Computed values

When a self-supporting film (orientation (111), thickness 2.22 nm) of Ir (Fm-3m) (10 ML thick) is calculated with RPBE on rescaled r²SCAN geometries (remark: not checked against measurements), the excess energy over the bulk crystal (0 K) is 0.170 eV/atom and the excess energy per nominal surface area (0 K) is 2.08 J/m².
We ran LAK on r²SCAN geometries on 4H-SiC (P63mc) with In on 2.78% of the Si sites (1.3×10²¹ cm⁻³) (periodic array of neutral dopants, site beside 4 C (hexagonal), at the undoped r2SCAN lattice, site symmetry 3m, no spin-orbit coupling) (remark: not checked against measurements; another form is close in energy, and other methods may prefer it; its carriers are neither clearly free nor bound; the valence band edge is ill-defined) and found that its calculated mean energy of the minority-spin impurity band in the gap (above the valence band edge) is 0.27 eV, its calculated bottom of the minority-spin impurity band in the gap (above the valence band edge) is 0.02 eV, its calculated top of the minority-spin impurity band in the gap (above the valence band edge) is 0.45 eV, its filling of the minority-spin impurity band in the gap is 21 %, its share on In of the minority-spin impurity band in the gap is 15 % and its share on In's neighbors of the minority-spin impurity band in the gap is 35 %.
We ran r²SCAN+rVV10 on a free-standing (101) slab of polar orthorhombic (Pca21) HfO2 with 8 cation layers (polar axis along c, 1×2 cell, F⁻ adsorption on the positive face and F-for-O substitution on the negative face, 3 of each per 73 Å² cell) (remark: not checked against measurements) and found that its mean cation Bader charge in cation layer 1 (counted from the polarization's positive face) is 2.64 e, its mean cation Bader charge in cation layer 2 (counted from the polarization's positive face) is 2.65 e, its mean cation Bader charge in cation layer 3 (counted from the polarization's positive face) is 2.66 e, its mean cation Bader charge in cation layer 4 (counted from the polarization's positive face) is 2.66 e, its mean cation Bader charge in cation layer 5 (counted from the polarization's positive face) is 2.66 e and its mean cation Bader charge in cation layer 6 (counted from the polarization's positive face) is 2.65 e.
When [Fe(C6H4N3)(H2O)5]⁺(aq) (octahedral, quintet, ligand bound by 1 ring N; ligand, in any protonation state: benzotriazole) is calculated with ωB97M-V/SMD//B3LYP-D4 with no outer waters, the intrinsic atomic orbital charge on Fe is 1.43 e, the intrinsic atomic orbital charge on the benzotriazole ligand is -0.74 e, the mean intrinsic atomic orbital charge per water ligand is 0.06 e, the intrinsic atomic orbital charge on the most positive H is 0.437 e and the spin population on Fe is 3.79.
We ran DD-PBE0 on HSE06 geometries on C on Si's site next to a vacancy of N in β-Si3N4 (P63/m) (charge 0, spin 1/2, on the N site with 3 Si at a mean 1.73 Å, about Cs symmetry, nucleus: Si with 3 N at 1.75 to 1.77 Å, 3.28 Å from the atom with the most spin) (remark: the isotropic part lacks core polarization) and found that its isotropic ²⁹Si hyperfine coupling a is -9.89 MHz and its axial ²⁹Si hyperfine coupling b (A∥ = a + 2b) is -1.38 MHz.
We ran r²SCAN on HSE06 geometries on Ag on Si's site in α-quartz SiO2 (P3221) (charge 0, spin 1/2, about C2 symmetry, nucleus: O with 1 Si at 1.61 Å and 1 Ag at 1.89 Å, 2.83 Å from the atom with the most spin, mean of 2 alike) (remark: HSE06, which gave the structure, may spread the hole too far; in a test radical the isotropic part was over 25% off the all-electron value) and found that its isotropic ¹⁷O hyperfine coupling a is -10.5 MHz and its axial ¹⁷O hyperfine coupling b (A∥ = a + 2b) is 7.20 MHz.
We ran PBEsol + Boltzmann transport with a constant mean free path on ZrIrSn (P-62m) (r2SCAN structure) (remark: not checked against measurements) and found that its transverse orbital magnetoresistance Δρ/ρ (averaged over three axes, with field times mean free path at 100 T nm) is 0.60 %, its transverse orbital magnetoresistance Δρ/ρ (averaged over three axes, with field times mean free path at 1000 T nm) is 43 %, its longitudinal orbital magnetoresistance Δρ/ρ (averaged over three axes, with field times mean free path at 100 T nm) is 0.21 % and its longitudinal orbital magnetoresistance Δρ/ρ (averaged over three axes, with field times mean free path at 1000 T nm) is 8.1 %.
We ran DD-PBE0 on HSE06 geometries on a defect pair of C replacing Al and H in an interstitial position in alpha-Al2O3 (charge +1, spin 1/2, about C1 symmetry, nucleus: Al with 6 O at 1.82 to 2.22 Å, 3.23 Å from the atom with the most spin) (remark: this charge is never the stable one; the isotropic part lacks core polarization) and found that its isotropic ²⁷Al hyperfine coupling a is 11.3 MHz and its axial ²⁷Al hyperfine coupling b (A∥ = a + 2b) is 1.23 MHz.
When an O vacancy defect in hexagonal La2O3 (at the O site with 6 La neighbors (average distance 2.73 Å), spin moment 1 μB in the +1 charge state and 0 μB in the 0 charge state) is calculated with r2SCAN (remark: such barriers missed their lab check, and real ones can be far lower), the classical capture barrier from the configuration-coordinate curves (electron capture at charge +1) is 0.01 eV and the Marcus capture barrier (electron capture at charge +1) is 0.01 eV.
When Sb-substituted h-BN monolayer with an adjacent V_N, Sb on the B sublattice, free-standing is calculated with HSE06, the most stable charge with Fermi level in mid gap is 0.00 e, the highest stable charge is 1 e and the lowest stable charge is -1 e.
When Ge-doped brookite TiO2 (3 Ge on Ti sites per 8 f.u.) (single SQS, relaxed to zero stress) is calculated with PBEsol (remark: the same calculation in r2SCAN+rVV10 missed its lab check; these methods wrongly put other TiO2 phases below rutile; the brookite cell's phonons weren't tested), the energy relative to the rutile phase is 8.8 meV per formula unit.
We ran harmonic transition-state theory on RPBE//rev-vdW-DF2 on dissociation of adsorbed SiClF2 into SiClF* and F* on Si-terminated C54 TiSi2(111) and found that its log10 of the forward rate constant in s⁻¹ (200 °C) is 8.6, its log10 of the forward rate constant in s⁻¹ (300 °C) is 9.3, its log10 of the forward rate constant in s⁻¹ (400 °C) is 9.8 and its log10 of the backward rate constant in s⁻¹ (300 °C, per site at unit coverages) is 11.4.
When Ge on Si's site in TiSi (Pnma) is calculated with LAK + defect scattering theory (remark: not checked against measurements; only the initial slope, as a whole at.% may add far less), the residual resistivity in the dilute limit (averaged over directions) is 0.852 μΩ cm per at.%.
We ran PBEsol on rescaled r²SCAN geometries on a self-supporting film (orientation (001), thickness 1.17 nm) of Mo1 Si2 (I4/mmm) (9 atomic layers, Si termination top and bottom, bulk-truncated d_12(Si–Mo) = 1.29 Å, ordered Cl adatoms (9.7 nm⁻²) on the top face only, 300 K, I ∥ [110]) (remark: not checked against measurements; the adsorbed atoms are so close that they probably repel and overlap) and found that its ballistic conductance per width (Fermi level shifted by -0.2 eV) is 5.84 G₀/nm, its ballistic conductance per width (Fermi level shifted by -0.1 eV) is 5.55 G₀/nm, its ballistic conductance per width (Fermi level shifted by +0.1 eV) is 6.45 G₀/nm and its ballistic conductance per width (Fermi level shifted by +0.2 eV) is 6.47 G₀/nm.
When aqueous [In(NH3)5(H2O)]³⁺ (octahedral, singlet) is calculated with B3LYP-D4/C-PCM with no outer waters, the shortest bond length from In to ammonia is 2.264 Å, the longest bond length from In to ammonia is 2.271 Å and the bond length from In to water is 2.333 Å.
When the gas-phase ion-pair formation e⁻ + GeMe2Cl → GeMeCl⁺ + CH3⁻ + e⁻ is calculated with B2GP-PLYP-D3(BJ)//ωB97X-D3(BJ) (remark: not checked against measurements), the thermochemical threshold energy at 0 K is 10.48 eV.
When Al(N(CH3)2)2(CH3O) adsorbed on Al-terminated Al3Ta(110) is calculated with r²SCAN+rVV10//rev-vdW-DF2 (remark: the same calculation in rev-vdW-DF2 missed its lab check), the adsorption energy (negative if bound) is -3.67 eV and the formation energy (against Al(s), CH4(g), NH3(g), H2O(g) and H2(g)) is 0.68 eV.
We ran rev-vdW-DF2 on O in place of one Si atom 3.5 Å below the Ni-terminated δ-Ni2Si(100) surface (axes b < a < c) (remark: this method missed its lab check on pure metals; the clean slab may be magnetic) and found that its substitution energy (O taken from gaseous H2O minus H2, Si returned to solid Si) is 3.85 eV.
When an O vacancy with added H near the interface of SiO2 on the polar faces of GaN (0.7 Å into the amorphous SiO2 from interface 1, the Ga face, (0001), of GaN against SiO2) is calculated with r2SCAN (remark: one site in one model; shallow levels aren't counted; the passivant doesn't stay bonded at the defect; includes a wider rearrangement of the stack), the stable charge with the Fermi level at the VBM of GaN is 3 e and the stable charge with the Fermi level at the CBM of GaN is -1 e.
We ran r²SCAN+rVV10 on CO(ads) on clean Ru(0001) (molecular adsorbate, areal density 0.99 nm⁻²) (remark: this method missed its lab check) and found that its adsorption energy (negative if bound) is -2.21 eV.
When the reaction HfCp(NMe2)3 → Hf(C5H5)(NMe2)2* + NMe2* (HfCp(NMe2)3 = (cyclopentadienyl)tris(dimethylamido)hafnium) at a full inhibitor layer of benzenethiol (bound by PhSH → C6H5* + S* + ½ H2; 2.0 per nm²) on clean (110) facet of W (cell footprint 1.48 nm²) is calculated with optB88-vdW//r²SCAN+rVV10 (remark: not checked against measurements; the inhibitors move aside, over an unknown barrier), the transition-state energy (relative to the separated reactants) is 1.40 eV, the activation barrier (from the adsorbed state) is 2.56 eV, the shift of the transition-state energy by the inhibitor (inhibited less uninhibited surface, each at its best site) is 3.63 eV and the reaction energy (from the separated reactants to the adsorbed products) is 0.66 eV.
When the reaction dmap* → CH3N(CH3)CH2C(CH3)O* + H* on Si-terminated NiSi2(111) (dmap: 1-dimethylamino-2-propoxide) is calculated with r²SCAN+rVV10//rev-vdW-DF2 (remark: not checked against measurements), the reaction energy (each species adsorbed separately) is 0.63 eV.
We ran r2SCAN on a stack of amorphous HfO2 on amorphous InGa3Zn2O8 (interface 2) (remark: one small model of the interface; the same calculation in HSE06 missed its lab check) and found that its valence band offset (VBM of amorphous InGa3Zn2O8 less that of amorphous HfO2) is 0.08 eV and its conduction band offset (CBM of amorphous HfO2 less that of amorphous InGa3Zn2O8) is 2.66 eV.
We ran r²SCAN+rVV10 on a vacancy of W in free-standing monolayer WSSe (Janus 2H) and found that its most stable charge with Fermi level in mid gap is 0.00 e.
We ran rev-vdW-DF2 on an ordered monolayer of the alkyne C14H26 (R-C≡CH → RCC* + ½ H2, R = dodecyl) on uncoated TiN(100) substrate (remark: not checked against measurements; a small difference, which magnifies errors) and found that its reaction energy per added molecule (on going from 3.20 to 3.74 per nm², negative if favourable) is -0.9 eV and its reaction energy per added molecule (on going from 3.74 to 4.48 per nm², negative if favourable) is -1.4 eV.
When the rock-salt phase of MgO ((001) layer biaxially strained by +1%, I4/mmm space group, pseudocubic a axis no longer than b) is calculated with PBEsol (remark: the same calculation in PBEsol on the r2SCAN+rVV10 structure missed its lab check), the optical permittivity along a is 3.21, the optical permittivity along b is 3.21 and the optical permittivity along c is 3.17.
We ran a collision-limit estimate on ωB97M-V//PBE0-D3(BJ) on the gas-phase reaction GeMe3Cl → GeMe3 + Cl (remark: not checked against measurements) and found that its log10 of an upper bound on the high-pressure rate constant in s⁻¹ (200 °C) is -31.3, its log10 of an upper bound on the high-pressure rate constant in s⁻¹ (300 °C) is -22.9 and its log10 of an upper bound on the high-pressure rate constant in s⁻¹ (400 °C) is -17.0.
When the gas-phase fragmentation of the rearranged HfH2F2⁺ cation to HfHF2⁺ and atomic hydrogen is calculated with ωB97M-V//ωB97X-D3(BJ) (remark: not checked against measurements), the dissociation energy at 0 K is 1.70 eV.
When an isolated neutral P–Sb atom pair (lowest-energy state found, with respect to the isolated atoms) is calculated with scalar-relativistic Hartree-Fock (remark: not checked against measurements), the interaction energy (0.25 Å apart) is 8141.1 eV, the interaction energy (0.3 Å apart) is 5439.6 eV, the interaction energy (0.35 Å apart) is 3760.1 eV, the interaction energy (0.45 Å apart) is 1915.5 eV, the interaction energy (0.5 Å apart) is 1425.9 eV and the interaction energy (0.6 Å apart) is 847.5 eV.
We ran rev-vdW-DF2 on the surface reaction CH2NH2_ads → CHNH2_ads + H_ads on single-crystal Mo(110) and found that its C-H distance in the transition state (breaking bond) is 1.62 Å, its magnitude of the transition state's imaginary frequency (rigid slab) is 944 cm-1, its net Bader charge on the adsorbate in the transition state is -0.68 e and its zero-point correction to the forward barrier is -0.16 eV.
When AlF2* → AlF* + F* on Al/Co-terminated CoAl(110) is calculated with r²SCAN+rVV10//rev-vdW-DF2 (remark: this method puts whole depositions too far uphill; the slab's lower magnetic state isn't used), the reaction energy (each species adsorbed separately) is 0.42 eV.
We ran r2SCAN on a defect pair of Al on a lattice site and N on a lattice site in Si-I (charge state 0) (remark: such values missed their lab check; one k-point can split like atoms by about 0.3 eV; the frozen core may make Si's shifts 10 to 20% too large) and found that its initial-state Si 2p binding-energy shift from the perfect crystal (mean over 3 atoms 2.5 Å from the defect's centre) is 1.17 eV, its initial-state Si 2p binding-energy shift from the perfect crystal (mean over 3 atoms 3.1 Å from the defect's centre) is -0.46 eV, its initial-state Si 2p binding-energy shift from the perfect crystal (mean over 5 atoms 3.8 Å from the defect's centre) is 0.15 eV and its initial-state Si 2p binding-energy shift from the perfect crystal (mean over 3 atoms 4.5 Å from the defect's centre) is 0.13 eV.